Calculations on Ti4ZnCoN2 (Amm2) with SevenNet-l3i5 (machine-learned potential) yield a volume per atom of 12.1 Å³ per atom.
Calculations on SrSF6 (C2/m) with DFT-HSE06 yield a theoretical direct gap E_g,dir of 5.362 eV.
Calculations on NaMgAgF6 (#149) (on the lattice of NaMgCuF6) with DFT-r2SCAN (remark: doubtful: a missing or small moment may come from starting with too little spin, or none) yield a D(E) averaged from about 0.2 eV below to about 0.2 eV above E_F of 1.125 states/eV per atom.
With MS-PBEl, we obtain for RbCdTlCl6 (#149) a ΔE_f of -1.11 eV atom⁻¹.
With HSE12, we obtain for InAlSe2 (#62) a theoretical VBM–CBM gap of 1.47 eV.
With DFT-HSE06, we obtain for La3Hg2 (#139) a volume per atom of 31.6 Å³ per atom.
Calculations on LuMgNO (#123) (+1% biaxial strain in the (110) plane) with r2SCAN50 yield a theoretical direct gap E_g,dir of 5.033 eV.
With DFT-PBEsol, we obtain for LiZn2GaS4 (I-42m) a lowest ω_opt(Γ) (< 0 if imaginary) of 98.66 1/cm, a one-third of the trace of the high-frequency dielectric tensor of 5.603, a direction-averaged n(0) of 2.367 and a Δn (n_e − n_o) of 0.030.